Computed values

## low-cristobalite SiO2(101) (single-silanol coverage: 4.9 nm⁻²), band of the bend of OH bonded to Si (the highest in wavenumber of 3 such; one mode per cell) at the reacting site after the step Si-O-H* + HfCl4 → Si-O-HfCl3* + HCl (earlier: SiCl4 binds at O-H and loses Cl as HCl, then H2O replaces the grafted group's Cl with OH, releasing HCl (three times)), lateral cell size 1.6 nm²
PBEsol results
remark: not checked against measurements; the product may have lower forms; rough, from few k-points
infrared intensity (per cell, summed over both in-plane directions): 110 km/mol